First-principles data

compound; space group; system; method; remark; result
AuAg5Te8; I-4, No. 82; neutral C interstitial (C_i), 28-atom host supercell; HISS+SOC; -; "calculated largest energy gap near the Fermi level 0.573 eV; calculated energy separation between the highest filled and lowest empty states 0.573 eV"
NaAg3TiTe4; P-43m, No. 215; Hg dopant on an Ag site (Hg_Ag), 1 out of 12; SevenNet-l3i5 (machine-learned potential); -; ΔE_sub 0.2 eV
Ga5Al3P5As3; P1, No. 1; neutral Ga vacancy (V_Ga) (site 2 of 5), 32-atom host supercell; DFT (LDA); doubtful: the moment doesn't fit the electron count, so bands are partly filled on this k-mesh; "M_tot per cell 0.666 Bohr magnetons; maximum atom-resolved spin moment 0.173 Bohr magnetons"
Pb2GeBr6; P-31m, No. 162; 2D form, 1-layer; r2SCAN+rVV10; -; "average nearest-neighbor distance 2.876 Å; distance between the outermost atomic planes 3.327 Å; lattice parameter a 7.362 Å"